DFT results

Formula	System	Theory	Remark	Solution energy (taking up rock-salt LuN and giving off wurtzite AlN) [eV per Lu]	Magnitude of the change on doping in the vacuum-level step [eV]
free-standing wurtzite (P6_3mc) AlN(10-10) slab with 6 cation layers	p(3×2), clean surfaces, 1 Lu on Al sites per 92 Å², dopants in the central layers	r2SCAN on r2SCAN+rVV10 geometries	not checked against measurements	1.681	0.07